hydroxylated HfO2 (monoclinic) (-111), 2.3 terminal + 2.3 bridging OH/nm^2, reaction O-H* + WCl5 → O-WCl4* + HCl (first ligand exchange), surface supercell of 1.31 nm² by RPBE//r²SCAN+rVV10 (remark: not checked against measurements; a surface atom is also pulled from its site) -> reaction energy from separated reactants to separated products, best site found -0.72 eV
Ge(100)-(2×1), with one H on each dimer atom, etch step (*Ge)Ge(OH)3 + H2O(g) → *GeH + Ge(OH)4(g) (H2O breaking the last Ge-Ge back bond; once the site has reacted with 2 H2O), 1.28 nm² cell by rev-vdW-DF2//r²SCAN+rVV10 (remark: not checked against measurements; may include the relief of strain in an etched pit) -> energy of reaction for infinitely separated reactants and products 0.36 eV, final-state energy relative to the separated reactants (products still adsorbed) -0.12 eV, desorption energy of the gas-phase product 0.47 eV
the reaction CHCHC* → CHC* + CH* on Si-terminated HfSi(210) (axes b < c < a) by r²SCAN+rVV10//rev-vdW-DF2 (remark: not checked against measurements) -> reaction energy for separately adsorbed reactants and products 0.64 eV
methylated silica glass (SiCOH) with equal numbers of methyl groups and Si atoms (simulation cell Si22C22O33H66), reaction Si-O + CH3OH → Si-OCH3 + H-O of one molecule with one Si-O bond, for one representative 1.63 Å Si–O bond, attacked Si coordinated by 3 O and 1 C, leaving O by 2 Si, Si–O–Si angle 130° by r²SCAN+rVV10 (remark: this method missed its lab check on reaction energies; the glass is a bond-switching model) -> overall reaction energy from the free gas molecule and guest-free glass to the product (negative if downhill) 0.04 eV
reaction Hf(N(CH3)2)2(NH2)(Cp)* → Hf(HN(CH3)2)(N(CH3)2)Cp(NH)* on Hf/N-terminated HfN(100) by RPBE//rev-vdW-DF2 (remark: this method puts whole depositions too far uphill) -> reaction energy for separately adsorbed reactants and products 0.66 eV
β-phase Si3N4(0001) with mixed surface termination, 6.0 NH2 plus 6.0 NH per nm², etch step (*N)2SiF2 + HBr(g) → (*N)SiBrF2 + *NH (HBr breaking the Si-N back bond; once the site has reacted with 1 HF; the site also has a dative bond to *NH2), cell area 1.50 nm² by rev-vdW-DF2//r²SCAN+rVV10 (remark: not checked against measurements; other bonds change too) -> E_rxn at the lowest-energy site found, separated reactants → product -0.81 eV
the reaction Ir(CH2CHCHCH2)(Cp)* + O* → Ir(cyclo[CCHCHCHCH])(CH2CHCHCH2)* + OH* on Ir(100) by rev-vdW-DF2 (remark: this method puts whole depositions too far uphill; an adsorbate's ring lies on the surface, and has nearly left its metal) -> reaction energy for separately adsorbed reactants and products -4.28 eV
La2Hf2O7 in non-crystalline form, reaction Hf-O + H2 → Hf-H + H-O of one molecule with one Hf-O bond, for one 1.98 Å Hf–O bond chosen for a low-energy transition state, attacked Hf bonded to 6 O, leaving O bonded to 1 Hf and 2 La at 106° and 128° to that bond by rev-vdW-DF2 on r²SCAN+rVV10 geometries (remark: the same calculation in r2SCAN+rVV10 missed its lab check on reaction energies; a learned potential made the glass; other bonds change too; the search is unsure in glasses with a metal; the attacked bond doesn't fully break; the energy may include a settling of the glass) -> overall reaction energy from the free gas molecule and guest-free glass to the product (negative if downhill) 0.64 eV
decomposition of SiH2Br2* to SiHBr2* and H* on the Sc/Si-terminated (010) surface of ScSi indexed with c < a < b by RPBE//rev-vdW-DF2 (remark: not checked against measurements; an adsorbate has partly split) -> reaction energy for separately adsorbed reactants and products 0.46 eV
Si(100)-(2×1), with one F on each dimer atom, etch step (*Si)2(*SiF)GeF + F(g) → (*Si)(*SiF)GeF2 + *Si• (F• breaking the Ge-Si back bond, from the Ge side; Ge in place of the reacting Si atom), 1.18 nm² cell by r²SCAN+rVV10 (remark: not checked against measurements; its electronic state is in doubt) -> reaction energy referenced to the separated reactants -2.95 eV
reaction Al(acac)(CH3)2* → Al(acac)(CH3)* + CH3* on Al/Cu-terminated θ-CuAl2(101), acac: acetylacetonate by optB88-vdW//rev-vdW-DF2 (remark: this method puts whole depositions too far uphill) -> reaction energy for separately adsorbed reactants and products -0.45 eV
MgF2(110), ligand transfer F* + SiCl(CH3)3 → Cl* + SiF(CH3)3, which hands Cl to a top Mg atom (originally bonded to 5 F), 1.58 nm² cell by ωB97M-V//r²SCAN+rVV10 (remark: not checked against measurements; the ligand ends on another atom) -> reaction energy at infinite separation of both reactants and products -0.06 eV, product desorption energy 0.65 eV
the reaction CHCCHCC* → CCCHCC* + H* on Al/Co-terminated CoAl(110) precovered with 4.4 O per nm², 0.91 nm² cell by rev-vdW-DF2 (remark: not checked against measurements; the layer rearranges into a lower form than its reference) -> reaction energy for separately adsorbed reactants and products -0.37 eV
the reaction Ti(NH3)CpCl2* → Ti(NH3)CpCl* + Cl* on N/Ti-terminated TiN(100) by r²SCAN+rVV10//rev-vdW-DF2 (remark: this method puts whole depositions too far uphill) -> reaction energy for separately adsorbed reactants and products -0.29 eV
Al(CH3)Cl(ads) → Al(CH3)(ads) + Cl(ads) on RuAl(110) with mixed Al/Ru termination by RPBE//rev-vdW-DF2 (remark: this method puts whole depositions too far uphill) -> reaction energy for separately adsorbed reactants and products 0.01 eV
Al(CH3)2Cl* → Al(CH3)2* + Cl* on C-precovered, Al-terminated Al3Ta(110) (8.6 C/nm²), A = 1.4 nm² by rev-vdW-DF2 (remark: this method puts whole depositions too far uphill; the surface itself rearranges; an adsorbed state may be short-lived; it may split as it lands; the layer rearranges into a higher form than its reference, and a lower one may exist; the layer rearranges into a lower form than its reference; the layer has a lower arrangement that the search missed; may include a further rebuilding of the surface) -> reaction energy for separately adsorbed reactants and products -0.66 eV
HF(ad) → F(ad) + H(ad) on the Si-terminated tetragonal WSi2(112) slab pre-dosed with 12.1 F per nm², A = 1.24 nm² by optB88-vdW//rev-vdW-DF2 (remark: not checked against measurements; the surface itself rearranges; an adsorbed state may be short-lived; the layer has a lower arrangement that the search missed; the search may have missed a lower arrangement of the layer; may include a further rebuilding of the surface) -> reaction energy for separately adsorbed reactants and products -1.04 eV
the reaction N2H4* → 2 NH2* on Mo(110) precovered with 1.1 C6H6 per nm², 1.75 nm² cell by rev-vdW-DF2 (remark: not checked against measurements) -> reaction energy for separately adsorbed reactants and products -2.74 eV
elementary step Rh(PF3)* → PF3* + Rh* on an Al/Rh-terminated RhAl(110) slab carrying 4.0 preadsorbed Al(CH3) per nm², A = 1.01 nm² by r²SCAN+rVV10//rev-vdW-DF2 (remark: this method puts whole depositions too far uphill) -> reaction energy for separately adsorbed reactants and products -0.30 eV
elementary step Al(dmap)(CH3)2* → Al(CH3)2* + dmap* on Ni2Al3(10-11) (Al termination), dmap: 1-dimethylamino-2-propoxide by RPBE//rev-vdW-DF2 (remark: this method puts whole depositions too far uphill) -> reaction energy for separately adsorbed reactants and products -0.34 eV
Re(0001) with a terrace O coverage of 1.0 nm⁻², etch step *Re + *O → ReO(g) (the Re is an adatom, and takes O from the terrace), cell area 1.05 nm² by r²SCAN+rVV10 (remark: not checked against measurements; the open-shell product is less sure) -> E_rxn to the isolated products 7.31 eV, product desorption energy 6.11 eV, ΔE_des of the volatile product from its most stable adsorbed configuration located 6.34 eV
the reaction SiC(CH3)(NCH3)2* → Me-amd* + Si* on Ni/Si-terminated NiSi(010) (axes b < a < c), Me-amd: N,N'-dimethylacetamidinate by RPBE//rev-vdW-DF2 (remark: not checked against measurements; the surface itself rearranges; a pose that displaces a surface atom is lower) -> reaction energy for separately adsorbed reactants and products -1.25 eV
fluorinated monoclinic ZrO2(001), with 7.5 bridging F per nm², etch step *ZrF2 + HCl(g) → *ZrF2-Cl + H (on 1 O) (HCl splitting its H-Cl bond), 1.07 nm² cell by RPBE//r²SCAN+rVV10 (remark: not checked against measurements) -> ΔE_rxn from isolated reactants to product -0.47 eV
amorphous Si2N2O with 1.7 NH2, 3.4 OH and 3.4 NH per nm², etch step (*NH)(*O)Si(OH)2 + H2O(g) + H2O(g) → (*O)Si(OH)3 + *NH2 + H2O(g) (H2O breaking the Si-N back bond, with a second H2O as the proton's relay; once the site has reacted with 1 H2O), at the Si that starts bonded to O at 1.62, O at 1.63, O at 1.66 and N at 1.71 Å, whose 1.71 Å bond breaks, 1.18 nm² cell by RPBE//r²SCAN+rVV10 (remark: not checked against measurements; its edge-sharing tetrahedra may be unusually reactive; one patch of a glass that a learned potential made; one site of one small amorphous model; the surface is metastable, as it has a lower form) -> energy of reaction for infinitely separated reactants and products 1.24 eV, final-state energy relative to the separated reactants (products still adsorbed) 1.05 eV, desorption energy of the gas-phase product 0.20 eV